{"compound": "EuMnCoGe2", "space_group": "#119", "method": "HSE06", "calculated VBM–CBM gap [eV]": 0.00}